First-principles data

## Ca-substituted polar orthorhombic HfO2 with Ca on 3.12% of cation sites and 1.56% of the O sites vacant to compensate it, in-plane cell vectors of the polar phase's (001) plane scaled by -2% biaxial strain, own orientation of lowest energy, one special quasi-random Hf31CaO63 cell
r2SCAN+rVV10 results
CN_eff(Ca): 5.9
mean bond length of calcium atoms: 2.291 Å
CN_eff(Hf): 6.7
mean bond length of hafnium atoms: 2.126 Å
CN_eff(O): 3.4
mean bond length of oxygen atoms: 2.127 Å

## ZrO2:Ca (3.12 cat%) in the monoclinic P21/c phase with compensating V_O on 1.56% of sites, in-plane cell vectors of the polar phase's (001) plane scaled by 0% biaxial strain, own orientation of lowest energy, one special quasi-random Zr31CaO63 cell
r2SCAN+rVV10 results
CN_eff(Ca): 5.9
mean bond length of calcium atoms: 2.274 Å
CN_eff(Zr): 6.6
mean bond length of zirconium atoms: 2.138 Å
CN_eff(O): 3.4
mean bond length of oxygen atoms: 2.140 Å